First-principles data

TiVO4 in C2/m, temperature: 300 by Boltzmann equation in PET-OMat, on a structure that the potential relaxed and DFT didn't -> average κ_L at 300 K (MLIP, BTE) 3.99 W m⁻¹ K⁻¹, κ_L along the highest-κ_L direction (BTE, MLIP, 300 K) 6.56 W m⁻¹ K⁻¹, LTC in the most thermally resistive direction at 300 K from the phonon Boltzmann equation with MLIP force constants 2.52 W m⁻¹ K⁻¹, lattice thermal conductivity anisotropy ratio κ_max/κ_min at 300 K (BTE, machine-learned potential) 2.61, average isotopically pure lattice thermal conductivity at 300 K (BTE, machine-learning potential) 4.00 W m⁻¹ K⁻¹, MLIP-BTE average phonon linewidth normalized by frequency at 300 K 5.38 %
chalcopyrite CdSiAs2 in I-42d, temperature: 300, grain: 50 by Boltzmann equation in PET-MAD, on a structure that the potential relaxed and DFT didn't -> average κ_L at 300 K (MLIP, BTE) 8.66 W m⁻¹ K⁻¹, κ_L along the highest-κ_L direction (BTE, MLIP, 300 K) 8.83 W m⁻¹ K⁻¹, LTC in the most thermally resistive direction at 300 K from the phonon Boltzmann equation with MLIP force constants 8.31 W m⁻¹ K⁻¹, lattice thermal conductivity anisotropy ratio κ_max/κ_min at 300 K (BTE, machine-learned potential) 1.06, average isotopically pure lattice thermal conductivity at 300 K (BTE, machine-learning potential) 8.79 W m⁻¹ K⁻¹, MLIP-BTE average phonon linewidth normalized by frequency at 300 K 0.90 %
LaCd2ZnP3 in P63/mmc, temperature: 300 by Boltzmann equation in PET-MAD, on a structure that the potential relaxed and DFT didn't -> average κ_L at 300 K (MLIP, BTE) 4.63 W m⁻¹ K⁻¹, κ_L along the highest-κ_L direction (BTE, MLIP, 300 K) 6.13 W m⁻¹ K⁻¹, LTC in the most thermally resistive direction at 300 K from the phonon Boltzmann equation with MLIP force constants 1.71 W m⁻¹ K⁻¹, lattice thermal conductivity anisotropy ratio κ_max/κ_min at 300 K (BTE, machine-learned potential) 3.58, average isotopically pure lattice thermal conductivity at 300 K (BTE, machine-learning potential) 4.72 W m⁻¹ K⁻¹, MLIP-BTE average phonon linewidth normalized by frequency at 300 K 2.77 %
Ge1 Li1 N1 O2 Zn1 in C222, temperature: 300 by Boltzmann equation in PET-MAD, on a structure that the potential relaxed and DFT didn't -> average κ_L at 300 K (MLIP, BTE) 24.71 W m⁻¹ K⁻¹, κ_L along the highest-κ_L direction (BTE, MLIP, 300 K) 32.38 W m⁻¹ K⁻¹, LTC in the most thermally resistive direction at 300 K from the phonon Boltzmann equation with MLIP force constants 10.85 W m⁻¹ K⁻¹, lattice thermal conductivity anisotropy ratio κ_max/κ_min at 300 K (BTE, machine-learned potential) 2.98, average isotopically pure lattice thermal conductivity at 300 K (BTE, machine-learning potential) 26.62 W m⁻¹ K⁻¹, MLIP-BTE average phonon linewidth normalized by frequency at 300 K 0.67 %
Cd1 Sb2 Si1 in I-42d, temperature: 300 by Boltzmann equation in PET-MAD, on a structure that the potential relaxed and DFT didn't -> average κ_L at 300 K (MLIP, BTE) 7.87 W m⁻¹ K⁻¹, κ_L along the highest-κ_L direction (BTE, MLIP, 300 K) 8.07 W m⁻¹ K⁻¹, LTC in the most thermally resistive direction at 300 K from the phonon Boltzmann equation with MLIP force constants 7.48 W m⁻¹ K⁻¹, lattice thermal conductivity anisotropy ratio κ_max/κ_min at 300 K (BTE, machine-learned potential) 1.08, average isotopically pure lattice thermal conductivity at 300 K (BTE, machine-learning potential) 8.02 W m⁻¹ K⁻¹, MLIP-BTE average phonon linewidth normalized by frequency at 300 K 0.70 %
Ca1 Ni2 O8 V2 in I41cd, temperature: 300 by Boltzmann equation in PET-OMat, on a structure that the potential relaxed and DFT didn't -> average κ_L at 300 K (MLIP, BTE) 1.84 W m⁻¹ K⁻¹, κ_L along the highest-κ_L direction (BTE, MLIP, 300 K) 1.89 W m⁻¹ K⁻¹, LTC in the most thermally resistive direction at 300 K from the phonon Boltzmann equation with MLIP force constants 1.73 W m⁻¹ K⁻¹, lattice thermal conductivity anisotropy ratio κ_max/κ_min at 300 K (BTE, machine-learned potential) 1.09, average isotopically pure lattice thermal conductivity at 300 K (BTE, machine-learning potential) 1.84 W m⁻¹ K⁻¹, MLIP-BTE average phonon linewidth normalized by frequency at 300 K 3.51 %
MoBO4 in I41/amd, temperature: 300 by Boltzmann equation in PET-OMat, on a structure that the potential relaxed and DFT didn't -> average κ_L at 300 K (MLIP, BTE) 38.18 W m⁻¹ K⁻¹, κ_L along the highest-κ_L direction (BTE, MLIP, 300 K) 54.57 W m⁻¹ K⁻¹, LTC in the most thermally resistive direction at 300 K from the phonon Boltzmann equation with MLIP force constants 29.99 W m⁻¹ K⁻¹, lattice thermal conductivity anisotropy ratio κ_max/κ_min at 300 K (BTE, machine-learned potential) 1.82, average isotopically pure lattice thermal conductivity at 300 K (BTE, machine-learning potential) 40.69 W m⁻¹ K⁻¹, MLIP-BTE average phonon linewidth normalized by frequency at 300 K 0.63 %
La1 O6 Pt1 Sb1 in P312, temperature: 300 by Boltzmann equation in PET-MAD, on a structure that the potential relaxed and DFT didn't -> average κ_L at 300 K (MLIP, BTE) 6.82 W m⁻¹ K⁻¹, κ_L along the highest-κ_L direction (BTE, MLIP, 300 K) 7.83 W m⁻¹ K⁻¹, LTC in the most thermally resistive direction at 300 K from the phonon Boltzmann equation with MLIP force constants 4.80 W m⁻¹ K⁻¹, lattice thermal conductivity anisotropy ratio κ_max/κ_min at 300 K (BTE, machine-learned potential) 1.63, average isotopically pure lattice thermal conductivity at 300 K (BTE, machine-learning potential) 6.83 W m⁻¹ K⁻¹, MLIP-BTE average phonon linewidth normalized by frequency at 300 K 1.09 %